Simulation summary

[BLYP] In2ScAlO6 in R3, rhombohedral: electron effective mass m* = 0.29 m_0